According to DFT-r2SCAN, Ba₂GeS₃F₂ in Pnma has a density of 4.34 g/cc, a decomposition energy ΔEd (compound minus competing phases) of -41 meV/atom and a crystal binding energy relative to isolated atoms of 4.77 eV atom⁻¹.